Simulation summary

Task: estimate the r²SCAN result for BaSrAg2Te2F2 in P4mm.
Answer: lattice parameter along the a axis 4.438 Å, c-axis length 9.722 Å, density 6.365 g/cc and average nearest-neighbor distance ⟨d$_{NN}$⟩ 2.735 Å